Formula, Method, Energy from the start [eV]
"Si: silicon with 1 C and 2 In added, and 2 Si removed, structure 56371b", PBEsol, -0.75